First-principles data

formula & symmetry & case & functional & remark & result \\
\hline
monoclinic MgCdZn$_{4}$Te$_{6}$ & Cm & - & MVS & - & calculated minimum vertical band gap 2.872 eV \\
trigonal NaMgBiI$_{6}$ & P312 & - & DFT (LDA) & - & calculated minimum vertical band gap 2.565 eV \\
monoclinic CoPt$_{4}$Ni$_{8}$ & C2/m & - & MACE-MPA-0 (machine-learned potential) & - & lowest ω$_{opt}$(Γ) (< 0 if imaginary) 62.51 cm^-1 \\
tetragonal NbW$_{7}$ & P4/mmm & +1.2% uniaxial strain along [110] & DFT-PBEsol & - & mean atomic volume 16 Å^3/atom \\
orthorhombic Ni$_{2}$Ru$_{3}$ & Immm & - & DFT-PBEsol & - & lowest ω$_{opt}$(Γ) (< 0 if imaginary) 128.6 cm^-1 \\
tetragonal ScMnGa & P4/nmm & - & SevenNet-l3i5 (machine-learned potential) & - & C$_{44}$ 34.23 GPa; isotropic Poisson ratio (VRH) 0.358 \\
Cu3Pb3Se5Te & P3m1 & - & DFT-PBEsol & - & E$_{f}$ -0.2 eV atom⁻¹ \\
CaCuFeGe2 & I-4m2 & +1.2% biaxial strain in the (001) plane & optB88-vdW & not the ground state & density of states within about 0.2 eV of the Fermi energy 0.691 states/eV per atom; spin polarization near the Fermi level -28.71 %; highest spin magnetic moment among all atomic sites 1.942 μB \\